Calculated properties

ScZrRuFe intermetallic (#216), (110) surface plane, 4.5 Å thick layer by r²SCAN (remark: doubtful: it includes the strain energy of another functional's geometry) -> surface energy 1.80 J/m²
Sc2Cu2Sn (Cmmm), (110) surface, 3.9 Å film by r²SCAN+SOC -> surface energy 1.54 J/m²
Ti$_2$Zr$_2$C$_3$N (#166), (11$\bar{2}$0) surface plane, 7.9 Å thick layer by LDA (remark: doubtful: it includes the strain energy of another functional's geometry) -> surface energy 3.40 J/m²
ScNi$_2$Ge$_2$ (scandium nickel germanide) (#139), (100) surface plane, 7.7 Å thick layer by r²SCAN -> surface energy 1.69 J/m²
Mn$_3$B$_4$ (manganese boride) (#71), (100) surface plane, 7.3 Å thick layer by HSE03 (remark: doubtful: it includes the strain energy of another functional's geometry) -> surface energy 2.72 J/m²
Ca$_2$Hf$_3$O$_8$ (calcium hafnium oxide) (#12), (110) surface plane, 16.4 Å thick layer by PBEsol -> surface energy 1.18 J/m²
NaInSe$_2$ (sodium indium selenide) (#166), (11$\bar{2}$0) surface plane, 4.0 Å thick layer by PBEsol -> surface energy 0.25 J/m²
PdRb$_2$Cl$_3$I (#38), (110) surface plane, 4.1 Å thick layer by WC (remark: doubtful: it includes the strain energy of another functional's geometry) -> surface energy 0.11 J/m²
TiMnSb (P63/mmc), (11-20) surface, 9.0 Å film by PBEsol (remark: doubtful) -> surface energy 1.06 J/m²
BaLa3 (P4/mmm), (110) surface, 7.9 Å film by HISS (remark: doubtful: it includes the strain energy of another functional's geometry) -> surface energy 0.53 J/m²
MgSc5Ni4 (P4/mmm), (110) surface, 8.9 Å film by PBEsol -> surface energy 1.34 J/m²
Sc$_3$Pd$_2$Ni intermetallic (#164), (10$\bar{1}$0) surface plane, 7.9 Å thick layer by r²SCAN -> surface energy 1.50 J/m²
Na$_2$CdTiO$_4$ (sodium cadmium titanium oxide) (#82), (100) surface plane, 12.7 Å thick layer by HSE06 -> surface energy 0.90 J/m²
Zr$_5$NbC$_5$ (zirconium niobium carbide) (#12), (100) surface plane, 4.9 Å thick layer by PBEsol -> surface energy 3.81 J/m²
YAuCuIn intermetallic (#216), (110) surface plane, 4.8 Å thick layer by r²SCAN+SOC (remark: doubtful: it includes the strain energy of another functional's geometry) -> surface energy 1.13 J/m²
Ti$_7$Ni$_6$ intermetallic (#166), (10$\bar{1}$1) surface plane, 4.1 Å thick layer by PBEsol -> surface energy 2.55 J/m²
AlB2-type ZrB$_2$, (10$\bar{1}$1) surface plane, 8.6 Å thick layer by r²SCAN -> surface energy 2.93 J/m²
Rh$_2$Al$_3$ intermetallic (#164), (0001) surface plane, 10.2 Å thick layer by r²SCAN -> surface energy 1.63 J/m²
Zr$_3$SiN (#63), (100) surface plane, 6.9 Å thick layer by PBEsol -> surface energy 2.47 J/m²
hexagonal Laves phase V$_2$Zr, (10$\bar{1}$0) surface plane, 13.4 Å thick layer by HSE06 (remark: doubtful: it includes the strain energy of another functional's geometry) -> surface energy 1.88 J/m²
Ni2Zn2Ge (P-3m1), (10-10) surface, 6.8 Å film by MACE-MPA-0 (machine-learned potential) -> surface energy 1.44 J/m²
AgSbS2 (Pnma), (100) surface, 12.4 Å film by r²SCAN+SOC (remark: doubtful: it includes the strain energy of another functional's geometry) -> surface energy 0.38 J/m²
Ba$_4$AsSe$_2$ (#63), (010) surface plane, 15.1 Å thick layer by LDA (remark: doubtful: it includes the strain energy of another functional's geometry) -> surface energy 0.65 J/m²
BiAgSTe (#129), (100) surface plane, 9.4 Å thick layer by HSE06 (remark: doubtful: it includes the strain energy of another functional's geometry) -> surface energy 0.05 J/m²
HgP$_2$ (mercury phosphide) (#96), (001) surface plane, 9.8 Å thick layer by r²SCAN -> surface energy 0.39 J/m²
CaLa2P (R-3m), (11-20) surface, 4.0 Å film by PET-OMat-S (machine-learned potential) -> surface energy 0.70 J/m²
Hf2PtAu (P21/m), (100) surface, 10.2 Å film by PBEsol -> surface energy 1.78 J/m²
La$_3$FeAl$_3$Si$_2$ (lanthanum iron aluminum silicide) (#189), (10$\bar{1}$0) surface plane, 12.2 Å thick layer by r²SCAN -> surface energy 1.03 J/m²
CaLa$_2$Ni$_4$Ga$_2$ intermetallic (#12), (110) surface plane, 7.6 Å thick layer by PBEsol -> surface energy 1.34 J/m²
HfZrAg2 (P4mm), (110) surface, 7.3 Å film by r²SCAN -> surface energy 1.70 J/m²
HfZr$_2$N (hafnium zirconium nitride) (#71), (010) surface plane, 6.6 Å thick layer by HSE06 (remark: doubtful: it includes the strain energy of another functional's geometry) -> surface energy 1.80 J/m²
BaNa$_2$SiSe$_4$ (#121), (100) surface plane, 3.7 Å thick layer by r²SCAN -> surface energy 0.39 J/m²